Computed values

formula; system; functional; remark; result
Zr-doped wurtzite Zn0.67Mg0.33O with Zr on 2.08% of cation sites and charge-compensating vacancies on 2.08% of cation sites; stress-free, one quasi-random Zn30Mg16ZrO48 cell, lowest unconstrained path found for polarization reversal in 48 formula units; r²SCAN; not checked against measurements; switching barrier 30.8 meV per formula unit
Lu-substituted wurtzite GaN (33.3% cation-site substitution); (0001) film at -2% biaxial strain, one quasi-random Ga32Lu16N48 cell, uniform polarization reversal through the layered hexagonal structure; r²SCAN; not checked against measurements; "switching barrier 434.6 meV per formula unit; energy of the reversed state relative to the start, with the dopants left in place 2.2 meV per formula unit; spontaneous polarization (half the charge switched along c) 121.1 μC/cm²"